Crystal; Case; Functional; Remark; Result
AlCl3 adsorbed on bare NiSi(010), in the setting Pnma, whose b is the shortest axis; coverage 0.89 per nm², intact; RPA@PBEsol//r2SCAN+rVV10; "not checked against measurements; the thin slab distorts; counts from the monomer, though the vapour can be largely dimers; the surface is metastable, as it has a lower form"; adsorption energy (negative if bound) -1.82 eV
the reaction SiSiSi* → Si2* + Si* on Ru(10-15); -; harmonic transition-state theory on optB88-vdW//rev-vdW-DF2; "the same calculation in rev-vdW-DF2 missed its lab check on barriers; an adsorbate's atoms are at most weakly bonded to each other; the barrier may be too low, as DFT didn't follow the whole path"; "log10 of the forward rate constant in s⁻¹ (200 °C) 3.1; log10 of the forward rate constant in s⁻¹ (300 °C) 4.8; log10 of the forward rate constant in s⁻¹ (400 °C) 5.9; log10 of the backward rate constant in s⁻¹ (300 °C, per site at unit coverages) 2.8"
β-Si3N4(0001) with surface group densities of 6.0 nm⁻² (OH) and 6.0 nm⁻² (NH); reaction N-H* + MoOF4 → N-MoOF3* + HF, A = 1.50 nm² per cell; r2SCAN+rVV10; "this method missed its lab check on barriers; a lower path may exist; the slab has a lower form"; transition-state energy (relative to the separated reactants) 1.05 eV
amorphous SiCN:H with a hydrogen content of 39 at.% (simulation cell Si36N22C28H54); one CH4 molecule, one simulation cell's bottleneck, Si13C10N3 ring, centered 1.67 Å from the closest atom of the pristine glass, closest contact H···H = 1.75 Å; r2SCAN on r2SCAN+rVV10 geometries; "not checked against measurements; the glass is a bond-switching model"; "barrier to permeation (highest point of the easiest path through the glass, relative to the free gas) 1.03 eV; barrier to diffusion (highest point of the easiest path through the glass, relative to the lowest site) 1.08 eV"